Computed values

RPBE//rev-vdW-DF2 gives the reaction Mo((CH3)3CN)2(N(CH3)2)N* → Mo((CH3)3CN)2N* + N(CH3)2* on Mo/N-terminated β-Mo2N(001) (remark: this method puts whole depositions too far uphill; the program warned about an electronic state) a reaction energy with each species adsorbed separately of 0.13 eV.
ωB97X-D3(BJ) gives gaseous Zr(SiH2F)F3 a net dipole moment of 1.52 D.
HSE06 ΔSCF on r2SCAN+rVV10 geometries gives a Si atom (in C3H9Si; bonded to 3 C, and to O of the surface) of the adsorbed product of the step O-H* + SiMe3(NMe2) → O-SiMe3* + HNMe2 on GaN(0001), with OH on three in four of the top Ga atoms and H2O on the rest (coverage 0.95 per nm²) (remark: its lab check passed, but had no case like this; the slab has an unscreened polarization field; the surface is metastable, as it has a lower form; the slab's own field lowers the top's lines by roughly 0.2 eV against the substrate's; the product may have lower forms) a Si 2p3/2 BE (vs. E_vac of the adsorbate-free surface, one-point calibration to experiment) of 105.33 eV.
rev-vdW-DF2 gives TiCl3 adsorbate on Al3Ti(110), Al-terminated a shortest adsorbate-surface Ti-Ti bond length of 2.67 Å, a shortest Ti–Al bond length between adsorbate and surface of 2.89 Å, a shortest Cl–Al bond length between adsorbate and surface of 2.37 Å and a longest Ti–Cl bond in the adsorbed species of 2.44 Å.
harmonic transition-state theory on r2SCAN+rVV10//rev-vdW-DF2 gives the dissociation of SiH3N(C(CH3)(NCH(CH3)2))(CH(CH3)2)* into SiH2N(C(CH3)(NCH(CH3)2))(CH(CH3)2)* and H* on the Si-terminated CoSi2(111) surface (remark: the same calculation in rev-vdW-DF2 missed its lab check on barriers) a log₁₀ of the forward rate constant kf (s⁻¹) at 200 °C of 9.2, a log₁₀ of the forward rate constant kf (s⁻¹) at 300 °C of 9.7, a log₁₀ of the forward rate constant kf (s⁻¹) at 400 °C of 10.0, a base-10 logarithm of the per-site reverse rate constant in s⁻¹ at 300 °C and unit coverages of -4.9 and a log10 of the reactive sticking probability at 300 °C of -0.4.
r2SCAN+rVV10 predicts that an unsupported w-AlN(10-10) film (P6_3mc, 7 cation layers) (bare) (remark: not checked against measurements; the k-mesh can miss a band edge) has an average ionization potential of the two surfaces of 5.84 eV, an electron affinity E_vac − EC (avg. of both sides) of 2.62 eV and a theoretical energy band gap (counting any surface states) of 3.22 eV.
RPBE//r2SCAN+rVV10 gives the etch step (*O)(*Si)(*SiH)SiF + HF(g) + H2O(g) → (*O)(*Si)SiF2 + *SiH2 + H2O(g) (HF breaking the Si-Si dimer bond, with H2O as the proton's relay; O inserted in one of its back bonds) on mono-H-terminated Si(100)-(2×1) (one H bonded to each dimer atom) (1.18 nm² cell) (remark: not checked against measurements) a total binding energy of the two co-adsorbed molecules before reaction (negative if bound) of -0.28 eV, a ΔE_rxn (separated reactants → separated products) of -1.31 eV, a ΔE_rxn (separated reactants → adsorbed products, before desorption) of -1.24 eV and an E_des(product) of -0.07 eV.
DFT (PBEsol) predicts that perovskite SrTiO3 with 1 Ba for Sr in 4 formula units ((001) film at 0% biaxial strain, space group Pm) (remark: not checked against measurements; for one orientation of the dopants) has a strain energy relative to the unstrained cell of 0.1 meV per formula unit and an average biaxial stress (+ tensile, − compressive) of -0.1 GPa.